Calculated properties

compound & space group & system & functional & remark & result \\
\hline
cubic yttrium(III) oxide & Ia-3 & Zn on the Y site, 6-coordinate Y site, mean Y–O bond length 2.28 Å, spin-only moments 0 μB (charge -1) and 1 μB (charge -2) & r2SCAN & it has rearranged away from the named sites; one charge is never the lowest (negative U); one vibration describes it poorly; one charge would lose its carrier to a band; the host also self-traps holes; such values missed their lab check & emission width at 0 K (hole capture at charge -2) 0.48 eV \\
monoclinic gallia & - & complex of N on the O site and a missing O atom, at O sites with 4 Ga neighbors (average 2.01 Å) and 3 Ga neighbors (average 1.87 Å), spin moment 1 μB in the +2 charge state and 0 μB in the +1 charge state, with the +1 charge state in a metastable structure & DD-r2SCAN & such values missed their lab check & emission width at 0 K (electron capture at charge +2) 0.56 eV \\
4H-carborundum & - & complex of As on the Si site and a missing Si atom, h and k Si sites, moment 3 μB for q = 0 and 2 μB for q = -1, metastable structure for q = -1 & DD-r2SCAN & the same atoms are lower as another defect; the spin is unsure; such values missed their lab check & emission width at 0 K (electron capture at charge 0) 0.30 eV; emission width at 0 K (hole capture at charge -1) 0.38 eV \\
monoclinic HfO2 & P21/c & Y on Hf's site next to interstitial H, net spin 0 μB at charge 0 and 1 μB at charge -1 & DD-r2SCAN & one charge is never the lowest (negative U); the host also self-traps holes; such values missed their lab check & emission width at 0 K (hole capture at charge -1) 0.55 eV \\
InGaZnO4 & P2/m & Sn on In's site next to W on In's site, with its cations ordered, on the In site with 6 O neighbours at a mean 2.19 Å and the In site with 6 O neighbours at a mean 2.19 Å, net spin 1 μB at charge +3 and 2 μB at charge +2, in a metastable form at charge +2 & HISS & the pair isn't bound at some charges; such values missed their lab check & emission width at 0 K (hole capture at charge +2) 0.54 eV \\
diamond cubic elemental silicon & Fd-3m & complex of an In substitutional and a Sn substitutional, spin state with total moment 1 μB for defect charge 0 and 0 μB for defect charge -1 & HSE06 & the pair isn't bound at some charges; such values missed their lab check & emission width at 0 K (electron capture at charge 0) 0.14 eV; emission width at 0 K (hole capture at charge -1) 0.12 eV \\
α-quartz SiO2 & P3221 & C on O's site next to interstitial Cu, net spin 1 μB at charge -2 and 0 μB at charge -3, in a metastable form at charge -3 & HSE06 & one charge is never the lowest (negative U); an unsure charge correction; such values missed their lab check & emission width at 0 K (hole capture at charge -3) 0.58 eV \\
sphalerite zinc monoselenide & - & Pb on the Zn site, spin state with total moment 0 μB for defect charge +2 and 1 μB for defect charge +1 & DD-r2SCAN & such values missed their lab check & emission width at 0 K (electron capture at charge +2) 0.24 eV \\
alpha-Al2O3 & R-3c & Ga on Al's site next to a vacancy of O, net spin 1 μB at charge +1 and 0 μB at charge 0 & HISS & one charge is never the lowest (negative U); such values missed their lab check & emission width at 0 K (electron capture at charge +1) 0.66 eV; emission width at 0 K (hole capture at charge 0) 0.66 eV \\
wurtzite gallium mononitride & P6_3mc & complex of Al on the Ga site and a missing Ga atom, spin state with total moment 3 μB for defect charge 0 and 2 μB for defect charge -1 & HISS & the spin is unsure; such values missed their lab check & emission width at 0 K (electron capture at charge 0) 0.43 eV; emission width at 0 K (hole capture at charge -1) 0.42 eV \\
cubic gallium monophosphide & - & P self-interstitial, N↑ − N↓ equivalent to 0 μB at q = +1 and 1 μB at q = 0, higher-lying local minimum at q = +1 & r2SCAN & such values missed their lab check & emission width at 0 K (electron capture at charge +1) 0.11 eV \\
hexagonal lanthanum(III) oxide & - & Bi on the La site, spin state with total moment 1 μB for defect charge -1 and 0 μB for defect charge -2 & r2SCAN & one charge is never the lowest (negative U); the same atoms are lower as another defect; the host also self-traps holes; such values missed their lab check & emission width at 0 K (hole capture at charge -2) 0.42 eV \\
rutile tin(IV) oxide & P4_2/mnm & Ca on the Sn site, spin state with total moment 1 μB for defect charge -1 and 0 μB for defect charge -2 & HISS & such values missed their lab check & emission width at 0 K (electron capture at charge -1) 0.55 eV \\
HfZrO4 & Pc & N on O's site, on the O site with 2 Hf + 1 Zr neighbours at a mean 2.11 Å, net spin 1 μB at charge +2 and 0 μB at charge +1, in a metastable form at charge +1 & HISS & the host also self-traps holes; such values missed their lab check & emission width at 0 K (hole capture at charge +1) 0.58 eV \\
wurtzite aluminium nitride & - & Ir on the Al site, spin state with total moment 1 μB for defect charge -3 and 0 μB for defect charge -4 & HISS & an unsure charge correction; such values missed their lab check & emission width at 0 K (hole capture at charge -4) 0.48 eV \\
rhombohedral LaAlO3 & R-3c & Cr on Al's site, net spin 2 μB at charge +1 and 3 μB at charge 0 & DD-r2SCAN & such values missed their lab check & emission width at 0 K (electron capture at charge +1) 0.59 eV \\
zinc-blende aluminium arsenide & - & Al on the As site, spin state with total moment 3 μB for defect charge +1 and 2 μB for defect charge 0 & HSE06 & such values missed their lab check & emission width at 0 K (hole capture at charge 0) 0.19 eV \\
β-trisilicon tetranitride & - & complex of P on the Si site and an O interstitial, N↑ − N↓ equivalent to 1 μB at q = -2 and 0 μB at q = -3, higher-lying local minimum at q = -2 & HSE06 & it has rearranged away from the named sites; one charge is never the lowest (negative U); such values missed their lab check & emission width at 0 K (electron capture at charge -2) 0.73 eV; emission width at 0 K (hole capture at charge -3) 0.58 eV \\
hafnon (hafnium(IV) silicate) & - & Ti on the Hf site, spin state with total moment 1 μB for defect charge -1 and 2 μB for defect charge -2 & HISS & such values missed their lab check & emission width at 0 K (hole capture at charge -2) 0.58 eV \\
carbon (C) & Fd-3m & Mg-vacancy complex, spin state with total moment 3 μB for defect charge -1 and 2 μB for defect charge -2 & HISS & the spin is unsure; such values missed their lab check & emission width at 0 K (electron capture at charge -1) 0.07 eV; emission width at 0 K (hole capture at charge -2) 0.20 eV \\
cubic indium sesquioxide & - & Os on the In site, 6-coordinate In site, mean In–O bond length 2.18 Å, spin-only moments 3 μB (charge +2) and 2 μB (charge +1) & DD-r2SCAN & the host also self-traps holes; such values missed their lab check & emission width at 0 K (hole capture at charge +1) 0.48 eV \\
h-boron nitride & - & Mg on the B site, spin state with total moment 1 μB for defect charge 0 and 0 μB for defect charge -1 & HSE06 & it has rearranged away from the named sites; such values missed their lab check & emission width at 0 K (electron capture at charge 0) 0.48 eV; emission width at 0 K (hole capture at charge -1) 0.42 eV \\
rutile titanium(IV) oxide & P4_2/mnm & Hg on the Ti site, spin state with total moment 1 μB for defect charge -1 and 0 μB for defect charge -2 & DD-r2SCAN & one charge is never the lowest (negative U); depends on the cell's size; such values missed their lab check & emission width at 0 K (electron capture at charge -1) 0.50 eV \\
m-zirconium oxide & - & N on the O site, on O bonded to 3 Zr at 2.09 Å on average, magnetization 1 μB per cell at charge 0 and 0 μB per cell at charge -1, not the lowest-energy form at charge -1 & r2SCAN & one charge is never the lowest (negative U); such values missed their lab check & emission width at 0 K (electron capture at charge 0) 0.54 eV \\
B1 magnesium monoxide & - & Hf on the Mg site, spin state with total moment 0 μB for defect charge +2 and 1 μB for defect charge +1 & HISS & such values missed their lab check & emission width at 0 K (hole capture at charge +1) 0.78 eV \\
zinc-blende SiGe & F-43m & Au on Si's site, an ordered alloy, net spin 1 μB at charge 0 and 0 μB at charge -1 & r2SCAN & the spin is unsure; such values missed their lab check & emission width at 0 K (electron capture at charge 0) 0.08 eV; emission width at 0 K (hole capture at charge -1) 0.05 eV \\